## B$_4$C [Cm, #8], K in an interstitial position
DFT (r2SCAN) results
remark: this charge state isn't settled
shortest K–C separation, defect charge -1: 2.24 angstrom
shortest K–C separation, defect charge -2: 2.24 angstrom